Calculated properties

We ran PET-OMat-S (machine-learned potential) on rhombohedral PdCoNiRhO6 [R3] and found that its mean atomic volume is 10 A^3/atom.

When a Ni substitutional on Zn (Ni_{Zn}) in tetragonal La2FeZnC [P4/mmm] (sublattice concentration 1/6) is calculated with r²SCAN (remark: doubtful), the net magnetic moment of the simulation cell (spin only) is 5.463 Bohr magnetons.

When rhombohedral AuBi2Te [R-3m] is calculated with N12, the DOS within ~0.4 eV of EF is 0.593 states/eV per atom.

We ran PET-OMat-S (machine-learned potential) on monoclinic NiCu2Sn4 [C2/m] and found that its mean atomic volume is 20 A^3/atom.

When rhombohedral LiBa3SrBi3O12 [R-3m] is calculated with HSE06, the CBM effective mass is 0.34 m₀.

When tetragonal Mn3Fe3Co2Ni4 [P4mm] is calculated with GGA-PBEsol, the DOS within ~0.4 eV of EF is 1.206 states/eV per atom, the degree of spin polarisation around EF is 13.72 %, the polycrystalline shear modulus in the Voigt-Reuss-Hill approximation is 128.6 GPa, the VRH Young's modulus is 325.1 GPa, the C11 is 445.9 GPa and the C12 is 49.53 GPa.

We ran HSE06+D3(BJ) on neutral interstitial Mo (Mo_{i}) in monoclinic ordered W0.5Mo0.5S1.5Se0.5 [Cm] (simulation box of 36 atoms) (remark: doubtful) and found that its calculated widest band gap in the vicinity of the Fermi level is 0.468 eV.

When orthorhombic V4MoSn [Amm2] is calculated with mBEEF (remark: doubtful: it includes the strain energy of another functional's geometry), the energy relative to the composition-weighted average of Mo5Sn and V5Sn in their Cmmm forms is -61.57 meV/atom.

We ran r2SCAN+SOC on rhombohedral Li2CaAg2P2(11-20) [R-3m] (10.6 Å thick) and found that its electron affinity (EA) is 3.9 eV.

We ran LDA on monoclinic Hf2TiTaS2Te5Se [Pm] (remark: doubtful: it includes the strain energy of another functional's geometry) and found that its ΔHf is -0.9 eV/atom.

When tetragonal SrRhGa3(1 0 0) [I4mm] (13.0 Å thick) is calculated with rev-vdW-DF2 (remark: doubtful: it includes the strain energy of another functional's geometry), the surface energy is 1.0 J/m2.

We ran r2SCAN+rVV10 on the (110) surface of RuPtNi2Al2 [P4mm] (5.9 Å film) and found that its surface energy is 2.3 J/m2.

When a Be substitutional on Al (Be_{Al}) in cubic V3Al [Pm-3n] (sublattice concentration 1/8) is calculated with GGA-PBEsol, the substitutional energy is 0.6 eV.

We ran r2SCAN+D3(BJ)-ATM on orthorhombic Hf2TiN(0 1 0) [Immm] (10.2 Å thick) and found that its DOS within ~0.2 eV of EF is 0.636 states/eV per atom.

When Hf substituting for W (site 1 of 2) in Ta2W2Mo3P7 [P3m1] (1 in 8) is calculated with GGA-PBEsol, the a-axis lattice constant is 3.234 Å, the c is 22.60 Å, the mean dopant–neighbour distance over the 6 closest atoms is 2.518 Å and the atomic volume change ΔΩ/Ω0 is 0.648 %.

We ran Stillinger-Weber (force field) on CdHgZn2S3Se [Cm] and found that its K0 is 71 GPa.